{"formula": "Y₂ScGa₂", "sg": "P4/mbm, No. 127", "case": "v_Sc×, 30-site supercell", "xc": "r2SCAN+SOC", "density of states within about 0.4 eV of the Fermi level [states/eV per atom]": 0.854}
{"formula": "Zn₂SnSe₄", "sg": "I-4, No. 82", "case": "vanadium atom occupying a Sn lattice site, 1 in every 5 substituted", "xc": "vdW-DF", "remark": "doubtful: it includes the strain energy of another functional's geometry", "substitution energy [eV]": -0.4}
{"formula": "(110) FrTlCl₃ surface", "sg": "Fm-3m, No. 225", "case": "film thickness 7.8 Å", "xc": "r2SCAN meta-GGA", "electron affinity [eV]": 4.4}
{"formula": "(110) Mg₂PdBi surface", "sg": "P4/mmm, No. 123", "case": "film thickness 7.0 Å", "xc": "r2SCAN+SOC", "remark": "doubtful", "work function [eV]": 3.9}
{"formula": "LaRuSi₂", "sg": "P2₁/m, No. 11", "case": "Au_Ru, 1 in every 8 substituted", "xc": "HSE06 hybrid DFT", "substitution energy [eV]": 1.2}
{"formula": "InGaAl2P4", "sg": "I-42m", "case": "(100) surface, 11.1 Å film", "xc": "DFT (PBEsol)", "calculated smallest direct gap [eV]": 1.277}
{"formula": "Mg6Pd2Cu", "sg": "P-3m1", "case": "(11-20) surface, 4.6 Å film", "xc": "optB88-vdW", "remark": "doubtful: it includes the strain energy of another functional's geometry", "surface energy [J/m²]": 0.8}
{"formula": "(11-20) barium titanium selenide surface", "sg": "P3m1, No. 156", "case": "film thickness 6.8 Å", "xc": "DFT (PBEsol)", "mean distance to the nearest neighbour [Å]": 2.549, "distance between the film's outermost nuclei [Å]": 6.455, "shortest distance between two atoms [Å]": 2.300}
{"formula": "(100) ordered Cd₀.₈Zn₀.₂Te surface", "sg": "I-4, No. 82", "case": "film thickness 5.1 Å", "xc": "r2SCAN meta-GGA", "surface energy [J/m²]": 0.4}
{"formula": "(110) Ti₅Te₄ surface", "sg": "I4/m, No. 87", "case": "film thickness 14.3 Å", "xc": "HSE06 hybrid DFT", "density of states within about 0.2 eV of the Fermi level [states/eV per atom]": 0.555}
{"formula": "TiV₃C₂P₂", "sg": "P3m1, No. 156", "case": "As_P (next to 3 Ti and 3 V), 1 in every 8 substituted", "xc": "TM", "density of states within about 0.4 eV of the Fermi level [states/eV per atom]": 0.389}
{"formula": "Ta₅Mo₂", "case": "thin (001)-oriented layer, ~14 Å thick ({310} of the parent cubic lattice), outermost Ta replaced by Hf", "xc": "vdW-DF2", "density of states within about 0.2 eV of the Fermi level [states/eV per atom]": 1.050}
{"formula": "Cu2InAlO4", "sg": "P2/m", "case": "N substituting for O (next to 1 Al, 1 Cu and 2 In), 1 in 16", "xc": "r2SCAN meta-GGA", "calculated widest gap near the Fermi level [eV]": 1.458, "calculated gap between filled and empty levels [eV]": 0.000}
{"formula": "Mo₂PtAl₉", "sg": "R3, No. 146", "case": "Al_Mo× (next to 9 Al and 3 Pt), 48-atom cell, μi = μi(pure element)", "xc": "r2SCAN meta-GGA", "defect formation energy [eV]": -0.8}
{"formula": "V2CoPd", "sg": "P4/mmm", "case": "(110) surface, 3.7 Å film", "xc": "r2SCAN+rVV10", "work function [eV]": 4.5}
{"formula": "(111) Rh₃Ni surface", "sg": "Pm-3m, No. 221", "case": "film thickness 4.3 Å", "xc": "HSE06 hybrid DFT", "remark": "doubtful", "work function [eV]": 4.9}